Computed values

r2SCAN molecular dynamics gives a recoiling Si atom in SiC [P63mc] (4H polytype, on one of the polytype's inequivalent sites, bonded to 4 C, 192-atom cell at 0 K, kicked about 3° off [11-20], 37° from pointing at a bonded neighbour, on a line that passes 0.2 Å from the Si atom 3.1 Å ahead, one trajectory after a recoil of 56.3 eV) a displacement of the primary knock-on atom from its lattice site at 3.44 fs of 0.66 Å, a displacement of the primary knock-on atom from its lattice site at 5.2 fs of 0.98 Å, a displacement of the primary knock-on atom from its lattice site at 7.71 fs of 1.39 Å, a displacement of the primary knock-on atom from its lattice site at 11.21 fs of 1.86 Å, a displacement of the primary knock-on atom from its lattice site at 16.75 fs of 2.24 Å and a displacement of the primary knock-on atom from its lattice site at 24.91 fs of 2.57 Å.

r2SCAN molecular dynamics predicts that a recoiling P atom in cubic indium phosphide (InP) [F4̄3m] (PKA coordinated by 4 In, 144-atom supercell, 0 K, recoil about 3° off [110] and 33° from the direction to a bonded neighbor, impact parameter 0.2 Å with the P atom 4.2 Å ahead, single trajectory, PKA energy 17.2 eV) has a displacement of the primary knock-on atom from its lattice site at 434.41 fs of 6.81 Å, a displacement of the primary knock-on atom from its lattice site at 653.37 fs of 5.27 Å and a displacement of the primary knock-on atom from its lattice site at 976.86 fs of 5.14 Å.

r2SCAN molecular dynamics gives a recoiling W atom in tungsten disulfide (WS₂) (2H, bonded to 6 S, 150 atoms at 0 K, r2SCAN+rVV10 lattice, kick [-1 0.73 0.27 -0.02], 55° off bond, 0.8 Å impact parameter with the W atom 3.1 Å ahead, one run after a 51.4 eV kick) a displacement of the primary knock-on atom from its lattice site at 9.08 fs of 0.66 Å, a displacement of the primary knock-on atom from its lattice site at 12.33 fs of 0.88 Å, a displacement of the primary knock-on atom from its lattice site at 19.21 fs of 1.32 Å, a displacement of the primary knock-on atom from its lattice site at 29.59 fs of 1.86 Å, a displacement of the primary knock-on atom from its lattice site at 43.06 fs of 2.26 Å and a displacement of the primary knock-on atom from its lattice site at 64.42 fs of 2.61 Å.

r2SCAN molecular dynamics gives a recoiling F atom in AlF3 (α-AlF3 structure, bonded to 2 Al, 176-atom cell at 0 K, kicked about 3° off [-1010], 78° from pointing at a bonded neighbour, on a line that passes 0.2 Å from the F atom 3.4 Å ahead, one trajectory after a recoil of 20.6 eV) a displacement of the primary knock-on atom from its lattice site at 29.85 fs of 2.35 Å, a displacement of the primary knock-on atom from its lattice site at 44.76 fs of 2.21 Å, a displacement of the primary knock-on atom from its lattice site at 67.89 fs of 2.22 Å, a displacement of the primary knock-on atom from its lattice site at 103.04 fs of 3.34 Å, a displacement of the primary knock-on atom from its lattice site at 152.35 fs of 2.81 Å and a displacement of the primary knock-on atom from its lattice site at 226.94 fs of 3.46 Å.

r2SCAN molecular dynamics predicts that a recoiling Ga atom in GaP [F-43m] (bonded to 4 P, 144-atom cell at 0 K, kicked about 3° off [-1-1-1], 68° from pointing at a bonded neighbour, on a line that passes 2.1 Å from the P atom 4.0 Å ahead, one trajectory after a recoil of 9.95 eV) has a displacement of the primary knock-on atom from its lattice site at 650.97 fs of 4.61 Å.

r2SCAN molecular dynamics predicts that a recoiling Te atom in antimony telluride (Sb₂Te₃) (tetradymite structure, primary knock-on atom coordinated by 3 Sb, 140-atom simulation cell at 0 K with the r2SCAN+rVV10 lattice, Miller-Bravais recoil direction [0.93 -1 0.07 0.06], 19° from the nearest bond direction, straight-line path passing 1.0 Å from the Sb atom 2.8 Å ahead, single 18.8 eV recoil event) has a displacement of the primary knock-on atom from its lattice site at 886.4 fs of 4.44 Å.